Computed values

When an H atom (of a hydroxyl; nearest O at 1.017 and 3.07 Å; its O has Zn at 1.97 Å (which has 4 O), Zn at 2.00 Å (4 O), Zn at 2.05 Å (4 O); H at 1.30 Å) at two interstitial H from a split H2 (charge 0; as one H on metal and a hydroxyl; the metals nearest to either H are Zn at 1.6 Å, Zn at 2.3 Å, Zn at 2.4 Å, Zn at 2.4 Å and Zn at 2.6 Å) in amorphous In-Zn oxide (In:Zn = 1:3) is calculated with r2SCAN meta-GGA (remark: such values missed their lab check, which had only other elements; a learned potential made the glass), the quadrupole coupling C_Q of ²H is 0.173 MHz and the field-gradient asymmetry η is 0.01.

When the reaction Ge2H6(g) → Ge2H5* + H* (dissociative adsorption; Ge2H5 goes to the Ge atom and H to the Sn atom) at the two atoms of one dimer (bare Ge and bare Sn) on otherwise H-covered Ge(001)-2×1 (2.56 nm² cell) is calculated with r2SCAN+rVV10, the length of the new Ge-Ge bond in the product is 2.43 Å and the length of the new H-Sn bond in the product is 1.72 Å.